DFT results

Calculations on K3GaH6 (#36) with r2SCAN shifted to the HSE06 gap yield a direct absorption edge (α = 1 μm⁻¹) of 4.59 eV, a calculated onset energy in excess of the band gap Eg of 0.16 eV, a direct absorption edge (α = 10 μm⁻¹) of 4.86 eV, a 589 nm absorption coefficient due to k-conserving transitions of 0.00 per μm and an ideal solar cell efficiency η (thickness L = 0.5 μm, direct absorption) of 0.0 %.
With r2SCAN+U shifted to the HSE06 gap, we obtain for BaNi2Sn2O7 (#139) a direct absorption edge (α = 1 μm⁻¹) of 3.67 eV, a calculated onset energy in excess of the band gap Eg of 0.68 eV, a direct absorption edge (α = 10 μm⁻¹) of 5.13 eV, a 589 nm absorption coefficient due to k-conserving transitions of 0.00 per μm and an ideal solar cell efficiency η (thickness L = 0.5 μm, direct absorption) of 0.6 %.
With r2SCAN+rVV10 shifted to the HSE06 gap, we obtain for C18H16CuNa2O16 (P-1) a direct absorption edge (α = 1 μm⁻¹) of 3.81 eV, a calculated onset energy in excess of the band gap Eg of 0.18 eV, a direct absorption edge (α = 10 μm⁻¹) of 4.74 eV, a 589 nm absorption coefficient due to k-conserving transitions of 0.00 per μm and an ideal solar cell efficiency η (thickness L = 0.5 μm, direct absorption) of 0.2 %.
With r2SCAN shifted to the HSE06 gap, we obtain for CsRb2GeF7 (#127) a direct absorption edge (α = 1 μm⁻¹) of 9.24 eV, a calculated onset energy in excess of the band gap Eg of 2.49 eV, a direct absorption edge (α = 10 μm⁻¹) of 9.42 eV, a 589 nm absorption coefficient due to k-conserving transitions of 0.00 per μm and an ideal solar cell efficiency η (thickness L = 0.5 μm, direct absorption) of 0.0 %.
With r2SCAN+U+rVV10 shifted to the HSE06 gap, we obtain for AgFeBrCl3 (P1) a direct absorption edge (α = 1 μm⁻¹) of 2.97 eV, a calculated onset energy in excess of the band gap Eg of 0.16 eV, a direct absorption edge (α = 10 μm⁻¹) of 3.00 eV, a 589 nm absorption coefficient due to k-conserving transitions of 0.00 per μm and an ideal solar cell efficiency η (thickness L = 0.5 μm, direct absorption) of 4.7 %.
Calculations on magnesium hexafluorogermanate (MgGeF6) (#148) with r2SCAN shifted to the HSE06 gap yield a direct absorption edge (α = 1 μm⁻¹) of 9.09 eV, a calculated onset energy in excess of the band gap Eg of 0.35 eV, a direct absorption edge (α = 10 μm⁻¹) of 9.39 eV, a 589 nm absorption coefficient due to k-conserving transitions of 0.00 per μm and an ideal solar cell efficiency η (thickness L = 0.5 μm, direct absorption) of 0.0 %.
Calculations on Cs3VO3Se (#11) with r2SCAN+rVV10 shifted to the HSE06 gap yield a direct absorption edge (α = 1 μm⁻¹) of 4.08 eV, a calculated onset energy in excess of the band gap Eg of 0.10 eV, a direct absorption edge (α = 10 μm⁻¹) of 4.14 eV, a 589 nm absorption coefficient due to k-conserving transitions of 0.00 per μm and an ideal solar cell efficiency η (thickness L = 0.5 μm, direct absorption) of 0.0 %.
With r2SCAN+U shifted to the HSE06 gap, we obtain for KBeCrO3 (P21/m) a direct absorption edge (α = 1 μm⁻¹) of 4.94 eV, a calculated onset energy in excess of the band gap Eg of 0.07 eV, a direct absorption edge (α = 10 μm⁻¹) of 5.30 eV, a 589 nm absorption coefficient due to k-conserving transitions of 0.00 per μm and an ideal solar cell efficiency η (thickness L = 0.5 μm, direct absorption) of 0.0 %.
Calculations on KPuSn2Cl8 (#2) with r2SCAN+rVV10 shifted to the HSE06 gap yield a direct absorption edge (α = 1 μm⁻¹) of 4.62 eV, a calculated onset energy in excess of the band gap Eg of 1.30 eV, a direct absorption edge (α = 10 μm⁻¹) of 5.81 eV, a 589 nm absorption coefficient due to k-conserving transitions of 0.00 per μm and an ideal solar cell efficiency η (thickness L = 0.5 μm, direct absorption) of 0.5 %.
With r2SCAN+rVV10 shifted to the HSE06 gap, we obtain for C4H14I6N2Pb (#14) a direct absorption edge (α = 1 μm⁻¹) of 2.86 eV, a calculated onset energy in excess of the band gap Eg of 0.04 eV, a direct absorption edge (α = 10 μm⁻¹) of 3.39 eV, a 589 nm absorption coefficient due to k-conserving transitions of 0.00 per μm and an ideal solar cell efficiency η (thickness L = 0.5 μm, direct absorption) of 6.3 %.
With r2SCAN+U+rVV10 shifted to the HSE06 gap, we obtain for CsKMnBr4 (#11) a direct absorption edge (α = 1 μm⁻¹) of 4.93 eV, a calculated onset energy in excess of the band gap Eg of 0.20 eV, a direct absorption edge (α = 10 μm⁻¹) of 5.59 eV, a 589 nm absorption coefficient due to k-conserving transitions of 0.00 per μm and an ideal solar cell efficiency η (thickness L = 0.5 μm, direct absorption) of 0.0 %.
With r2SCAN shifted to the HSE06 gap, we obtain for La15GdO24 (C2) a direct absorption edge (α = 1 μm⁻¹) of 5.25 eV, a calculated onset energy in excess of the band gap Eg of 0.29 eV, a direct absorption edge (α = 10 μm⁻¹) of 5.69 eV, a 589 nm absorption coefficient due to k-conserving transitions of 0.00 per μm and an ideal solar cell efficiency η (thickness L = 0.5 μm, direct absorption) of 0.0 %.
Calculations on CaAg2HgCl6 (R3) with r2SCAN+rVV10 shifted to the HSE06 gap yield a direct absorption edge (α = 1 μm⁻¹) of 3.37 eV, a calculated onset energy in excess of the band gap Eg of 0.48 eV, a direct absorption edge (α = 10 μm⁻¹) of 4.03 eV, a 589 nm absorption coefficient due to k-conserving transitions of 0.00 per μm and an ideal solar cell efficiency η (thickness L = 0.5 μm, direct absorption) of 2.5 %.
With r2SCAN shifted to the HSE06 gap, we obtain for PbMgCdF6 (#163) a direct absorption edge (α = 1 μm⁻¹) of 5.87 eV, a calculated onset energy in excess of the band gap Eg of 0.24 eV, a direct absorption edge (α = 10 μm⁻¹) of 6.32 eV, a 589 nm absorption coefficient due to k-conserving transitions of 0.00 per μm and an ideal solar cell efficiency η (thickness L = 0.5 μm, direct absorption) of 0.0 %.
With r2SCAN+U shifted to the HSE06 gap, we obtain for FeInNpO6 (#102) a direct absorption edge (α = 1 μm⁻¹) of 3.17 eV, a calculated onset energy in excess of the band gap Eg of 0.29 eV, a direct absorption edge (α = 10 μm⁻¹) of 3.57 eV, a 589 nm absorption coefficient due to k-conserving transitions of 0.00 per μm and an ideal solar cell efficiency η (thickness L = 0.5 μm, direct absorption) of 3.1 %.
With r2SCAN+rVV10 shifted to the HSE06 gap, we obtain for CsRbSiSe2S (#12) a direct absorption edge (α = 1 μm⁻¹) of 3.90 eV, a calculated onset energy in excess of the band gap Eg of 0.39 eV, a direct absorption edge (α = 10 μm⁻¹) of 4.32 eV, a 589 nm absorption coefficient due to k-conserving transitions of 0.00 per μm and an ideal solar cell efficiency η (thickness L = 0.5 μm, direct absorption) of 0.2 %.
Calculations on Na2LiMn(CO3)(PO4) (P21/m) with r2SCAN+U shifted to the HSE06 gap yield a direct absorption edge (α = 1 μm⁻¹) of 6.28 eV, a calculated onset energy in excess of the band gap Eg of 1.05 eV, a direct absorption edge (α = 10 μm⁻¹) of 7.49 eV, a 589 nm absorption coefficient due to k-conserving transitions of 0.00 per μm and an ideal solar cell efficiency η (thickness L = 0.5 μm, direct absorption) of 0.0 %.
Calculations on C20H22N4O6S2 (#2) with r2SCAN+rVV10 shifted to the HSE06 gap yield a direct absorption edge (α = 1 μm⁻¹) of 3.13 eV, a calculated onset energy in excess of the band gap Eg of 0.01 eV, a direct absorption edge (α = 10 μm⁻¹) of 4.24 eV, a 589 nm absorption coefficient due to k-conserving transitions of 0.00 per μm and an ideal solar cell efficiency η (thickness L = 0.5 μm, direct absorption) of 0.9 %.
With r2SCAN+rVV10 shifted to the HSE06 gap, we obtain for RbLi2SbI6 (#148) a direct absorption edge (α = 1 μm⁻¹) of 3.36 eV, a calculated onset energy in excess of the band gap Eg of 0.08 eV, a direct absorption edge (α = 10 μm⁻¹) of 3.37 eV, a 589 nm absorption coefficient due to k-conserving transitions of 0.00 per μm and an ideal solar cell efficiency η (thickness L = 0.5 μm, direct absorption) of 1.9 %.
Calculations on Na3P3O9·6H2O (#2) with r2SCAN+rVV10 shifted to the HSE06 gap yield a direct absorption edge (α = 1 μm⁻¹) of 7.58 eV, a calculated onset energy in excess of the band gap Eg of 0.47 eV, a direct absorption edge (α = 10 μm⁻¹) of 9.05 eV, a 589 nm absorption coefficient due to k-conserving transitions of 0.00 per μm and an ideal solar cell efficiency η (thickness L = 0.5 μm, direct absorption) of 0.0 %.
Calculations on Cs3HfF7 (#8) with r2SCAN shifted to the HSE06 gap yield a direct absorption edge (α = 1 μm⁻¹) of 8.31 eV, a calculated onset energy in excess of the band gap Eg of 0.71 eV, a direct absorption edge (α = 10 μm⁻¹) of 9.53 eV, a 589 nm absorption coefficient due to k-conserving transitions of 0.00 per μm and an ideal solar cell efficiency η (thickness L = 0.5 μm, direct absorption) of 0.0 %.
Calculations on C4H9FNO3P (#19) with r2SCAN+rVV10 shifted to the HSE06 gap yield a direct absorption edge (α = 1 μm⁻¹) of 7.68 eV, a calculated onset energy in excess of the band gap Eg of 0.25 eV, a direct absorption edge (α = 10 μm⁻¹) of 8.26 eV, a 589 nm absorption coefficient due to k-conserving transitions of 0.00 per μm and an ideal solar cell efficiency η (thickness L = 0.5 μm, direct absorption) of 0.0 %.
Calculations on KBaAmO4 (I4mm) with r2SCAN shifted to the HSE06 gap yield a direct absorption edge (α = 1 μm⁻¹) of 3.16 eV, a calculated onset energy in excess of the band gap Eg of 0.06 eV, a direct absorption edge (α = 10 μm⁻¹) of 4.34 eV, a 589 nm absorption coefficient due to k-conserving transitions of 0.00 per μm and an ideal solar cell efficiency η (thickness L = 0.5 μm, direct absorption) of 2.3 %.
With r2SCAN shifted to the HSE06 gap, we obtain for K2AgAl3F12 (#166) a direct absorption edge (α = 1 μm⁻¹) of 8.19 eV, a calculated onset energy in excess of the band gap Eg of 2.49 eV, a direct absorption edge (α = 10 μm⁻¹) of 9.07 eV, a 589 nm absorption coefficient due to k-conserving transitions of 0.00 per μm and an ideal solar cell efficiency η (thickness L = 0.5 μm, direct absorption) of 0.0 %.